Computed values

compound	symmetry	case	method	remark	result	measured
tetragonal Rh2AgSi	P4/mmm	Ga_Si defect, on 1 of 8 sublattice sites	r2SCAN	-	unit-cell edge length a 2.884 Å; lattice parameter c 6.788 Å; mean distance between the dopant and its 8 nearest neighbours 2.511 Å; volume change per atom 0.438 %	-
orthorhombic Hf5IrGa2	Fmmm	neutral V_Hf defect (6-fold site), 32-atom cell, chemical potentials of the pure elements	r2SCAN	-	defect formation energy 2.61 eV	-
(100)-oriented monoclinic BiAs3Se6 surface	P21/m	21.9 Å slab	r2SCAN	doubtful: it includes the strain energy of another functional's geometry	E_surf 0.20 J/m2	-
monoclinic In4Al3P4As3	Cm	Ge_P defect (site 3 of 4), on 1 of 12 sublattice sites	PET-OMat-S (machine-learned potential)	-	ΔE_sub 1.60 eV	-
rhombohedral Zr2Nb3Fe	R-3m	Sc_Nb defect, x_Sc = 16.7%	HSE06	-	DOS within ~0.4 eV of E_F 0.672 states/eV per atom	-
RuSe2	C2/m	-	r²SCAN+D3(BJ)	-	formation energy per atom -0.40 eV/atom	RuSe2 (Pa-3): formation enthalpy = -175.3 kJ/mol (298.15 K, weighted average of second- and third-law evaluations, selenium vapour pressure)
Sc3CAs	Cmcm	La substituting for Sc (14-fold site), 5.56% La	optPBE-vdW	-	DOS within ~0.4 eV of E_F 0.783 states/eV per atom	-
(010)-oriented orthorhombic HgZnS2 surface	Pmc21	6.9 Å slab	HSEsol	-	electron affinity χ 4.08 eV	-
tetragonal Ti2In3	P4/m	vanadium substituting for Ti, on 1 of 12 sublattice sites	WC	-	DOS within ~0.4 eV of E_F 0.713 states/eV per atom; electron spin polarization in an energy window around E_F 2.16 %; net spin magnetization integrated over the cell 0.690 μB; highest spin magnetic moment among all atomic sites 1.063 μB	-
YAu3	Pmmn	Ga substituting for Au (site 1 of 2), 1 in 24	PET-MAD-S 1.6 (machine-learned potential)	-	ΔE_sub 0.24 eV	-
tetragonal Sc5Ag4Zn	P4/mmm	-	SOGGA	-	DOS within ~0.2 eV of E_F 0.835 states/eV per atom	-
(0001)-oriented hexagonal Sr3CoC3N3 surface	P63/m	5.3 Å slab	N12-SX	-	electron affinity χ 1.43 eV	-
(110)-oriented tetragonal CuAl4 surface	I4/mmm	8.0 Å slab	r2SCAN	doubtful	DOS within ~0.2 eV of E_F 0.324 states/eV per atom	-
(110)-oriented tetragonal PdCu4Zn5 surface	P4/mmm	4.2 Å slab	PBEsol	doubtful: the cells may differ in a second way, such as a distortion that only some of them made, so their differences needn't come from the stated change	electron work function 4.60 eV	-
triclinic Ga6AlAs5Sb2	P1	Te_Sb defect (next to 3 Al and 1 Ga), on 1 of 6 sublattice sites	r2SCAN	doubtful	ΔE_sub 0.10 eV	-
cubic Pt7Al	Fm-3m	Hg_Al defect, on 1 of 4 sublattice sites	MACE-MPA-0 (machine-learned potential)	-	ΔE_sub 2.67 eV	-